First-principles data

Compound	Theory	Remark	Reaction energy (each species adsorbed separately) [eV]
the reaction MoO2I2* → MoOI2* + O* on Mo(321)	optB88-vdW//rev-vdW-DF2	this method puts whole depositions too far uphill; a bond is so stretched that an adsorbate may be little more than its pieces	-0.67
the reaction SiO* → O* + Si* on Ru(0001)	RPBE//rev-vdW-DF2	not checked against measurements	-0.24